Compound & Space group & Theory & Result \\
\hline
half-Heusler TaCoSn & - & r2SCAN & second-order elastic constant C11 336 GPa; second-order elastic constant C12 102 GPa; second-order elastic constant C44 83.5 GPa \\
NaLi2AsO4 & Pmn21 & r2SCAN & second-order elastic constant C44 20.2 GPa; second-order elastic constant C55 46.9 GPa; second-order elastic constant C66 48.7 GPa \\
brownmillerite Sr₂MnGaO₅ & - & r2SCAN+U and HSE06 & second-order elastic constant C11 183 GPa; second-order elastic constant C12 106 GPa; second-order elastic constant C13 92.4 GPa; second-order elastic constant C22 195 GPa; second-order elastic constant C23 67.6 GPa; second-order elastic constant C33 227 GPa \\
GeAsP & C2 & r2SCAN+rVV10 and r2SCAN & second-order elastic constant C44 43.6 GPa; second-order elastic constant C55 17.4 GPa; second-order elastic constant C66 14.4 GPa; second-order elastic constant C15 -2.5 GPa; second-order elastic constant C25 -4.5 GPa; second-order elastic constant C35 -15.4 GPa \\